DFT results

Crystal; Space group; Theory; Calculated electronic band gap [eV]
Ga5Al3N3SbAs4; #156; PBE+D2; 0.0